DFT results

free-standing ZrO₂ slab (parent phase: tetragonal P42/nmc, orientation: (001), cation layers: 5), clean slab, indexed to a 3.6 × 3.6 × 5.2 Å bulk cell; r2SCAN+rVV10 (remark: not checked against measurements); average cation Bader charge in cation layer 1 from the surface (averaged over both surfaces) 2.60 e; average cation Bader charge in cation layer 2 from the surface (averaged over both surfaces) 2.67 e; average cation Bader charge in cation layer 3 from the surface (averaged over both surfaces) 2.68 e
vacuum-separated HfO₂ (011) slab containing 5 cation layers and constructed from the monoclinic structure (space group P21/c), without adsorbed species; r2SCAN+rVV10 (remark: not checked against measurements); average cation Bader charge in cation layer 1 (counted from the surface with the higher vacuum level) 2.58 e; average cation Bader charge in cation layer 2 (counted from the surface with the higher vacuum level) 2.64 e; average cation Bader charge in cation layer 3 (counted from the surface with the higher vacuum level) 2.66 e; average cation Bader charge in cation layer 4 (counted from the surface with the higher vacuum level) 2.64 e; average cation Bader charge in cation layer 5 (counted from the surface with the higher vacuum level) 2.58 e
a free-standing (001) film of 6 cation layers cut from polar orthorhombic (Pca21) Hf0.5Zr0.5O2, polar axis c, Hf and Zr in alternate planes, with 4 H2O taken up on each face per 26 Å² cell, faces named by its polarization as cut; r2SCAN+rVV10 (remark: not checked against measurements; the film left that phase as it relaxed, and what it became depends on the search); mean QTAIM charge of the cations in cation plane 1 from the surface at the positive end of the polarization 2.69 e; mean QTAIM charge of the cations in cation plane 2 from the surface at the positive end of the polarization 2.67 e; mean QTAIM charge of the cations in cation plane 3 from the surface at the positive end of the polarization 2.66 e; mean QTAIM charge of the cations in cation plane 4 from the surface at the positive end of the polarization 2.66 e; mean QTAIM charge of the cations in cation plane 5 from the surface at the positive end of the polarization 2.67 e; mean QTAIM charge of the cations in cation plane 6 from the surface at the positive end of the polarization 2.69 e